compound; case; functional; remark; result
amorphous InGaZnO_x (In/Ga/Zn molar ratio 4/1/1); "In atom (bonded to 5 O; 2.56 Å from the defect) at interstitial H (charge +1; as a hydroxyl; nearest metals In at 2.4 Å, In at 2.6 Å, In at 2.7 Å, Zn at 2.7 Å and In at 3.1 Å)"; LAK on r2SCAN geometries; "such values missed their lab check, which had only other elements; a learned potential made the glass; the sign means little, as η is near 1"; quadrupole coupling constant C_Q of ¹¹⁵In -67 MHz
amorphous InGaZnO_x (In/Ga/Zn molar ratio 2/1/1); "In atom (bonded to 5 O; 3.83 Å from the defect) at an O vacancy (charge +2; the missing O was bonded to 2 In and 1 Ga; nearest metals In at 2.2 Å, Ga at 2.7 Å, Zn at 2.7 Å, In at 2.7 Å and Zn at 3.0 Å)"; HSE06 on r2SCAN geometries; "such values missed their lab check, which had only other elements; a learned potential made the glass"; quadrupole coupling constant C_Q of ¹¹⁵In -310 MHz
amorphous InGaZnO_x (In/Ga/Zn molar ratio 5/1/3); In atom (bonded to 5 O at 2.12 to 2.19 Å), pristine, quenched model 1; LAK on r2SCAN geometries; "such values missed their lab check, which had only other elements; a learned potential made the glass"; quadrupole coupling constant C_Q of ¹¹⁵In -184 MHz
amorphous form of In₂O₃; In atom (bonded to 5 O at 2.04 to 2.18 Å), pristine, quenched model 2; DFT (r2SCAN); "such values missed their lab check, which had only other elements; a learned potential made the glass"; "quadrupole coupling constant C_Q of ¹¹⁵In 265 MHz; quadrupolar asymmetry parameter η_Q 0.40"
amorphous InGaZnO4 (cooled at 3 K/ps); "In atom (bonded to 5 O; 3.48 Å from the defect) at interstitial H (charge -1; as H on metal; nearest metals Ga at 1.7 Å, Zn at 1.9 Å, Ga at 2.4 Å, Ga at 2.6 Å and Ga at 3.2 Å)"; HSE06 on r2SCAN geometries; "such values missed their lab check, which had only other elements; a learned potential made the glass; usually not the lowest form at this charge"; quadrupole coupling constant C_Q of ¹¹⁵In 180 MHz
amorphous InGaZnO_x (In/Ga/Zn molar ratio 1/2/1); "In atom (bonded to 5 O; 3.76 Å from the defect) at interstitial H (charge -1; as a hydroxyl; nearest metals Ga at 2.4 Å, Zn at 2.5 Å, Zn at 2.5 Å, In at 2.6 Å and Ga at 2.8 Å)"; HSE06 on r2SCAN geometries; "such values missed their lab check, which had only other elements; a learned potential made the glass; metals trap two of the electrons, and in HSE06 such forms are almost never as stable as charge +1"; quadrupole coupling constant C_Q of ¹¹⁵In -226 MHz
amorphous InGaZnO_x (In/Ga/Zn molar ratio 5/1/6); In atom (bonded to 5 O at 2.09 to 2.22 Å), pristine, quenched model 2; HSE06 on r2SCAN geometries; "such values missed their lab check, which had only other elements; a learned potential made the glass; the sign means little, as η is near 1"; quadrupole coupling constant C_Q of ¹¹⁵In -156 MHz
amorphous InGaZnO_x (In/Ga/Zn molar ratio 3/1/1); In atom (bonded to 6 O at 2.09 to 2.54 Å), pristine, quenched model 3; LAK on r2SCAN geometries; "such values missed their lab check, which had only other elements; a learned potential made the glass"; quadrupole coupling constant C_Q of ¹¹⁵In -224 MHz